First-principles data

Task: estimate the DD-PBE0 on HSE06 geometries result for Os on Zr's site in monoclinic ZrO2 (P21/c) (charge -3, spin 1/2, about C1 symmetry, nucleus: O with 2 Zr at 2.03 to 2.18 Å and 1 Os at 2.09 Å, 2.09 Å from the atom with the most spin) (remark: this charge is never the stable one).
Answer: isotropic hyperfine interaction with the oxygen-17 nucleus 1.90 MHz, ¹⁷O dipolar hyperfine coupling T (A∥ = a<sub>iso</sub> + 2T) -1.22 MHz, C<sub>Q</sub>(¹⁷O) -2.56 MHz and local spin population from Voronoi analysis 0.012 electrons

Task: estimate the r²SCAN+rVV10 with HSE06 band edges result for B replacing Zn in ordered Mg0.5Zn0.5Se (P-4m2) (ordered phase of the alloy, optimal growth conditions for incorporation, chemical potentials of -0.41 eV (B) and -1.59 eV (Zn) relative to their elemental references) (remark: not checked against measurements).
Answer: formation energy at the VBM for charge state +1 -0.08 eV, formation energy at the VBM for charge state -1 5.44 eV and formation energy for E<sub>F</sub> in the middle of the band gap 1.39 eV

Q: What does PBEsol ΔSCF on HSE06 geometries give for a Si atom (bonded to 1 F at 1.61 Å, 2 Ge at 2.34 to 2.35 Å and 1 Si at 2.42 Å; bonded to the added F; 0.7 Å into the Si0.75Ge0.25 from the Si0.75Ge0.25/SiO2 interface at the channel's lower face) at a Si dangling bond (backed by two Ge and one Si) with added F (charge 0; at the Si0.75Ge0.25/SiO2 interface at the channel's lower face) in a stack of HfO2/SiO2 on Si0.75Ge0.25(001) strained to Si (remark: atoms' shifts narrowly missed their lab check; one small model of the interface; the alloy is an ordered stand-in; the frozen core made Si's shifts 12% too large in test molecules)?
A: The Si 2p BE shift vs. the same atom without the defect is 0.99 eV, the initial-state term of ΔE<sub>B</sub>(Si 2p) relative to the same atom in the defect-free model is 0.86 eV and the Si 2p ΔBE, final-state part (with defect minus without, same atom) is 0.13 eV.

Q: What does RPBE//r²SCAN+rVV10 give for the reaction SiHCl3(g) → SiHCl2* + Cl* (dissociative adsorption) at two top atoms that face each other across a trough (bare Si and bare Si) on H-terminated Si(110) except at the reaction site (1.25 nm² cell) (remark: r2SCAN+rVV10 missed its lab check on barriers)?
A: The activation barrier relative to the adsorbed state is 0.47 eV, the E<sub>TS</sub> − E(separated reactants) is 0.63 eV, the backward reaction barrier is 1.94 eV and the maximum uphill energy along the reaction pathway, from any state to any later one is 0.63 eV.

Task: estimate the r²SCAN+rVV10 on rev-vdW-DF2 geometries result for an ordered monolayer of C6H6O (R-OH → RO* + H*, R = phenyl, H* on a surface anion) on clean GaN(10-10) surface (4.06 molecules per nm², 2 per cell) (remark: this kind of calculation missed its lab check; such changes were mostly too negative).
Answer: work function change upon coating (vacuum level shift, no band bending) -0.35 eV

Task: estimate the DD-r²SCAN + one-dimensional multiphonon theory with HSE06 coupling result for a nearest-neighbor C<sub>i</sub>–S<sub>C</sub> pair in 4H-SiC (on the hexagonal site of C, net spin 0 μB at charge +2 and 1 μB at charge +1) (remark: it has rearranged away from the named sites; the pair isn't bound at some charges; the carrier changes its orbital on the way; such values missed their lab check badly, and real capture can be far faster).
Answer: direct MPE hole capture cross section at 300 K (initial charge +1) 5.7e-20 cm²

Q: What does ωB97M-V//ωB97X-D3(BJ) give for the gas-phase ion-pair formation e⁻ + Sc(NMe2)2(OH) → Sc(NMe2)2⁺ + OH⁻ + e⁻ (remark: not checked against measurements)?
A: The thermochemical threshold at 0 K is 9.15 eV.

Task: estimate the r²SCAN ΔSCF on r²SCAN+rVV10 geometries result for a surface Zn atom (bonded to 3 O, and to O of the adsorbate; 1.4 Å below the adsorbate-free surface's top heavy atom; one of 2 alike) beside the adsorbed product of the step OH* + HCOOH → O2CH* + H2O on hydroxylated wurtzite ZnO(0001) with a bridging OH density of 5.6 × 10¹⁴ cm⁻² (coverage 0.92 per nm²) (remark: the slab has an unscreened polarization field; the product may have lower forms).
Answer: relaxation contribution to the Zn 2p3/2 chemical shift with respect to the substrate peak 0.18 eV